Calculated properties

Crystal	System	Functional	Remark	Energy of the initial state relative to the neutral dangling bond alone and H2O in the gas [eV]
Ga3≡As• dangling bond near the HfO$_{2}$/GaAs(110) interface	1.2 Å into the GaAs from interface 2, the lower (110) face of GaAs against HfO2, total charge 0, reaction: As• + H2O → As-OH + H	LC-ωPBE	one path at one site in one model; the released atom ends up bonded, not free; an end point may not be fully relaxed; the path dips below its start; not checked against measurements	-0.46
•Si≡Si3 defect near the HfSiO$_{4}$/Si(001) interface	0.5 Å into the Si from interface 2, the lower (001) face of Si against HfSiO4, total charge 0, reaction: Si• + H2O → Si-OH + H	HISS	one path at one site in one model; the released atom ends up bonded, not free; an end point may not be fully relaxed; the path dips below its start; not checked against measurements	-0.05